Sc2Sb2SeTe5 in Cm | DFT-PBEsol | formation enthalpy -0.68 eV per atom
AlB5As6 in Amm2 | PBE+D3(BJ) | average volume per atom 18.5 Å3/atom
MoNbTe4 in P21/m | rVV10 | average distance from the Nb site to its 8 nearest neighbors 2.908 Å
GaIn2AsSb2 in P3m1, under an applied pressure of 3 GPa | DFT-PBE | cell parameter a 4.400 Å | c 10.79 Å | ρ_calc 5.668 g cm⁻³ | average nearest-neighbour interatomic distance 2.642 Å | minimum distance from Ga to its nearest neighbors 2.634 Å | longest Ga bond length in the first coordination shell 2.673 Å
Na4Fe4PAs3 in Pmm2 | PET-OMat-S (machine-learned potential) | K_0 42 GPa
TiSi2C2Sn in P3m1, under an applied pressure of 4 GPa | DFT-PBEsol (remark: doubtful) | spin polarisation of the electronic states near the Fermi level 30.01 %
CuPt-ordered Ga2PAs, ε_[0001] = +2.4%, uniaxial | GFN1-xTB (tight binding) | E(ε) − E(0) 4.334 meV/atom | uniaxial stress (tension positive) 2.483 GPa
W4K3O12 in Im-3m, under an applied pressure of 16 GPa | DFT-PBE | average volume per atom 12.0 Å3/atom
Cu3Ba2LuO6 in P4/mmm, ε_[001] = +0.8%, uniaxial | PET-OMat-S (machine-learned potential) | E(ε) − E(0) 0.269 meV/atom | uniaxial stress (tension positive) 0.755 GPa
SnO in Pmn21 | LDA (VWN) (remark: doubtful: it includes the strain energy of another functional's geometry) | E − E(Cmc21) -32.64 meV/atom
In4ZnMgO8 in F-43m, under an applied pressure of 6 GPa | DFT-PBE | average volume per atom 12.6 Å3/atom
Ge2CTe6 in C222 | DFT-PBE (remark: doubtful) | D(E) averaged from about 0.2 eV below to about 0.2 eV above E_F 0.213 states/eV per atom
half-Heusler PtHfGe | DFT-PBE | K_0 151 GPa
AlInZn3O6 in R3m | LAK | average volume per atom 11.8 Å3/atom
GaTlSeTe in P4/mbm | DFT (LDA) | energy relative to the ordered Fmmm structure -6.203 meV/atom
GeZn6O7 in C2/m | MACE-MPA-0 (machine-learned potential) | formation enthalpy -1.31 eV per atom